BaSrBiBr (space group R-3m) / DFT-r2SCAN / calculated band gap: 2.1 eV
orthorhombic AgCu2PS4 (space group Pmn2_1, no. 31) / PET-OMat-S (machine-learned potential) / volume per atom: 19 A^3/atom
orthorhombic ordered Ca0.75Sr0.25O (space group Cmmm, no. 65) / DFT-PBEsol / K0: 109 GPa
tetragonal TaZnAl2 (space group I-4m2, no. 119) / PET-OMat-S (machine-learned potential) (remark: without LO-TO splitting) / top zone-centre optical mode: 356 cm-1
hexagonal ZrNbMoN3 (space group P6_322, no. 182) / DFT-PBEsol / formation enthalpy: -1.1 eV/atom
cubic CrTe2 (space group Pa-3, no. 205) / DFT-HSE06 (remark: doubtful) / volume per atom: 27 A^3/atom
orthorhombic Rb2VCl3F (space group Immm, no. 71), uniaxially strained by +0.8% along [001] / DFT (LDA) (remark: not the ground state) / largest atomic spin magnetic moment: 3.054 μ_B
tetragonal Zr2RuZn (space group P4/mmm, no. 123) / DFT-HSE06 (remark: without LO-TO splitting) / top zone-centre optical mode: 237 cm-1